DFT results

rev-vdW-DF2 run on solid In(Me)3, molecular crystal, space group R3 (remark: this method missed its lab check on differences between like compounds; melting and decomposition are ignored; this method overstates metal-organics' vapor pressures, on average over tenfold; a very soft mode may overstate the entropy and pressure; this functional's sublimation energies depend on the pseudopotentials) finished: log₁₀[p_vap(-75 °C)/Pa] = -0.7, log₁₀[p_vap(-25 °C)/Pa] = 2.4, log₁₀[p_vap(25 °C)/Pa] = 4.4, T_sub(P_vap = 1 Torr) = 242 K
r²SCAN-D4//ωB97X-D3(BJ) run on reaction RhO(g) → Rh(g) + O(g) (remark: not checked against measurements; a ground state's spin is unsure; an atom's spin-orbit lowering may be too small) finished: 0 K bond dissociation energy = 4.41 eV
r²SCAN+rVV10//rev-vdW-DF2 run on the reaction CH3CNCH2* → CH3CNCH* + H* on Al/Ir-terminated IrAl(110) (remark: not checked against measurements) finished: ΔE of reaction with adsorbates at infinite separation = -0.54 eV
HSE06 ΔSCF on r²SCAN+rVV10 geometries run on α-cristobalite SiO2(101) with 4.9 single silanols per nm², O atom (in H5HfO3Si; bonded to Si and Hf) of the adsorbed product of the step Hf-O-H* + SiH3(NiPr2) → Hf-O-SiH3* + HNiPr2 (earlier: HfCl4 binds at O-H and loses Cl as HCl, then H2O replaces the grafted group's Cl with OH, releasing HCl (three times)), coverage 0.61 per nm² (remark: its lab check passed, but had no case like this; the product may have lower forms) finished: binding energy E_b of the oxygen 1s level with respect to the vacuum level of the surface without adsorbates (calibrated to one measured line) = 537.09 eV, O 1s core-level shift with respect to the substrate line = -0.86 eV
RPBE//rev-vdW-DF2 run on elementary step SiH₂I₂* → SiHI₂* + H* on the Si-terminated (011) surface of IrSi (axes b < a < c) (remark: not checked against measurements) finished: ΔE of reaction with adsorbates at infinite separation = -1.57 eV
scalar-relativistic Hartree-Fock run on phosphorus–silver neutral-atom pair in isolation, lowest potential curve found, separated-atom asymptote set to zero (remark: not checked against measurements) finished: pair interaction energy at an interatomic distance of 2 Å = 1.015 eV, pair interaction energy at an interatomic distance of 2.2 Å = -0.002 eV
LC-ωPBE-D3(BJ)/SMD//B3LYP-D4 run on aqueous cleavage of the Si-Si bond of Si(OH)-Si at a corner of a ten-atom cage cut from silicon and capped with H, as on a (111) face (a cluster model of silicon) by water, associative reaction in pure water with 3 more waters included explicitly (remark: this method missed its lab check) finished: free energy of activation ΔG_act (25 °C, max. rise from reactants or any prior minimum) = 122.5 kJ mol⁻¹, log10 of the Eyring rate constant per bond (s⁻¹) in pure water at 25 °C = -8.7
DFT-PBEsol run on wurtzite Al₀.₆₇Sc₀.₃₃N doped with 16.7% La on the cation sites, (0001) film, biaxial strain ε = +3%, one Al₂₄Sc₁₆La₈N₄₈ quasirandom cell, no domain walls (remark: not checked against measurements) finished: piezoelectric modulus e33 = 2.90 C/m², piezoelectric modulus e31 = -0.59 C/m², piezoelectric modulus e15 = -0.28 C/m², effective piezoelectric stress coefficient e31,f of a clamped film = -2.71 C/m²
transition-state theory on ωB97M-V//r²SCAN+rVV10 run on amorphous HfO₂ surface bearing 6.7 OH groups per nm², reaction [C2H3O2]* + HfCp2Cl2 → Cl* + [C2H3O2]Hf(C5H5)2Cl* (HfCp2Cl2 = dichlorobis(cyclopentadienyl)hafnium) at a full inhibitor layer of acetic acid (bound by AcOH + OH* → C2H3O2* + H2O; 6.7 per nm²), 10 Pa gas pressure, 1.19 nm² cell (remark: not checked against measurements; a higher saddle may lie on the way; an unconfirmed saddle; in the adsorbed product the ligand only bridges to the surface; one patch of a glass that a learned potential made; the product can fall back, so it assumes a further step that takes 1 s; with estimated vibrations) finished: log10(r_net / s⁻¹) per site at 150 °C, competing reactions neglected = -16.5, log10(r_net / s⁻¹) per site at 250 °C, competing reactions neglected = -16.3, log10(r_net / s⁻¹) per site at 350 °C, competing reactions neglected = -16.1
r²SCAN + spin-orbit coupling + Boltzmann transport with a constant mean free path run on Ta₅As₄ (I4/m), after r2SCAN structural relaxation (remark: the same calculation in r2SCAN missed its lab check; so anisotropic that a polycrystal's value can lie far from the mean) finished: 295 K ordinary Hall coeff. (low field, B along a, − for electrons, + for holes) = 0.777 ×10⁻¹⁰ m³/C, low-field ordinary R_H (295 K, H ∥ c) = -25.1 ×10⁻¹⁰ m³/C, directional mean of the ordinary Hall coefficient for ω_cτ ≪ 1 at 295 K (R_H < 0 for electrons) = -7.85 ×10⁻¹⁰ m³/C
RPBE run on dangling bond on an N atom bonded to two Si and one Ga, near Si₃N₄/polar-GaN interfaces, 1.5 Å into the amorphous Si3N4 from interface 1, the Ga face, (0001), of GaN against Si3N4, total charge 0, reaction: N-H + H′2 → N-H′ + HH′ (remark: one path at one site in one model; not checked against measurements) finished: initial-state energy E_IS referenced to the isolated neutral passivated dangling bond and H₂(g) = 1.23 eV, transition state (TS) energy with the non-interacting neutral passivated defect and H₂ gas molecule as the reference = 2.64 eV, E_final − [E(isolated neutral passivated site) + E(H₂, gas)] = 1.23 eV
PBEsol on r²SCAN geometries run on molybdenum (Mo) (Im-3m), Mn substituting for Mo at the (112) coherent twin boundary (remark: not checked against measurements; this method finds another magnetic state) finished: ΔE_seg (site adjacent to the fault plane, nearest position, negative = segregation favored) = -0.082 eV, ΔE_seg (most favorable site near the fault, negative = segregation favored) = -0.183 eV